First-principles data

Calculations on Al at the Si position in GeSi3 (P-4m2) (chemically ordered alloy, 2g lattice site, coordination shell of 2 Si and 2 Ge with mean radius 2.38 Å) with DD-RSH-CAM yield a distance from the Al atom to its nearest neighbour, Si (charge 0) of 2.41 Å and a displacement of the Al atom from the lattice site (charge 0) of 0.03 Å.
Calculations on Al on C's site in 3C-SiC (F-43m) with DFT-HSE06 yield a distance from the Al atom to its nearest neighbour, Si (charge +2) of 2.27 Å, a displacement of the Al atom from the lattice site (charge +2) of 0.01 Å, a distance from the Al atom to its nearest neighbour, Si (charge +1) of 2.21 Å, a displacement of the Al atom from the lattice site (charge +1) of 0.04 Å, a distance from the Al atom to its nearest neighbour, Si (charge 0) of 2.19 Å and a displacement of the Al atom from the lattice site (charge 0) of 0.06 Å.